Simulation summary

Formula  Case  Method  Remark  Result
antipolar orthorhombic Pbca HfO2 with a cerium cation fraction of 6.25%  in-plane lattice fixed to the polar phase's (111) plane at +1% biaxial strain, most stable orientation of this phase, one Hf30Ce2O64 special quasirandom structure  DFT (LDA)  not checked against measurements  theoretical band gap E_g (counting any defect levels) 2.23 eV
AlN(0001) surface with three F atoms per four surface Al atoms  Al atom (in C2H6Al; bonded to 2 C, and to 2 F of the surface) of reacted AlMe2Cl (split into C2H6Al (on Al and F) and Cl (on Al)), at a coverage of 1.00/nm²  r²SCAN on r²SCAN+rVV10 geometries  the slab has an unscreened polarization field; other products may be lower  Bader charge on Al in the ground state 2.40 e; Bader charge on Al in the core-hole state, including the charge of the hole 2.64 e; change in adsorbate Bader electron population from the ground state to the core-hole state (overestimates electron transfer) 0.22
gas-phase dissociative electron attachment e⁻ + AsPhCl2 → AsPhCl⁻ + Cl  -  r²SCAN-D4//ωB97X-D3(BJ)  not checked against measurements  thermodynamic threshold (T = 0 K) 1.51 eV
clean ruthenium (0001) surface  reaction Hf(OtBu)4 → C16H35HfO4* + H* (by C-H scission; Hf(OtBu)4 = tetrakis(tert-butoxo)hafnium) at a full inhibitor layer of trimethoxy(propyl)silane (bound by Si(nPr)(OMe)3 → SiC6H15O3* + ½ H2; 1.9 per nm²), 1.57 nm² surface unit cell, gas-phase pressure of 10 Pa  transition-state theory on r²SCAN+rVV10  not checked against measurements; an unconfirmed saddle; assumes that the H is carried off; the inhibitors move aside, over an unknown barrier; with estimated vibrations  common logarithm of the net per-site reaction rate in s⁻¹ at 150 °C, competition from other reactions ignored -8.7; common logarithm of the net per-site reaction rate in s⁻¹ at 250 °C, competition from other reactions ignored -8.2; common logarithm of the net per-site reaction rate in s⁻¹ at 350 °C, competition from other reactions ignored -7.7